Computed values

Task: estimate the r2SCAN, with independent particles result for YTcSi (space group P4/nmm).
Answer: film extinction coefficient at 365 nm 2.52 and refractive index n of the film at 365 nm 2.38

Task: estimate the r2SCAN+U result for CuTi₂O₅ (space group #15).
Answer: E_f -2.62 eV per atom

Task: estimate the the Bethe-Salpeter equation (on r2SCAN's bands) result for Zn2GeO4 (space group R-3).
Answer: BSE binding energy of the lowest singlet exciton 0.406 eV, f_osc (first bright exciton, optimal polarization) 1.5 per nm³, total oscillator strength per unit volume of the lowest-energy bright exciton 0.51 per nm³, energy difference ΔE between the first non-dark singlet state and the lowest singlet state 59 meV and energy of the first bright exciton relative to the lowest singlet exciton 59 meV

Task: estimate the r2SCAN result for the (101̄0) surface of Fe₇Co (space group #166).
Answer: surface formation energy 2.69 J/m^2

Q: What does r2SCAN give for Li₃BiS₃ (space group #148)?
A: The elastic shear modulus is 26 GPa and the Young's modulus (Y) is 65 GPa.

Task: estimate the AMSET (on r2SCAN's bands) result for Zn2AlO2N (space group Cmc21).
Answer: electron drift mobility in the photodiode 242.1 cm² V⁻¹ s⁻¹ and μp in the photodiode 18.3 cm² V⁻¹ s⁻¹

Q: What does PBEsol give for NiRuSe₄ (space group #14)?
A: The atomic volume is 17.1 Å³ per atom.

Task: estimate the r2SCAN result for GdPd₂Al₃ (space group #191).
Answer: crystal density 7.08 g/cm³, energy relative to competing phases -37 meV/atom, energy of cohesion 4.71 eV per atom and DOS at the Fermi level 0.39 per eV per atom